K9Fe2Sn2 (space group #63); PBE; magnetic moment per atom: 0.44 μB/atom
VTaO4 (space group #115), at 4.5 GPa; PBEsol; magnetic moment per atom: 0.33 μB/atom